DFT results

NiRe₂O₈ (P-3m1), +2% biaxial strain in the (0001) plane by SCAN+rVV10 → magnetic moment per atom 0.18 μ_B/atom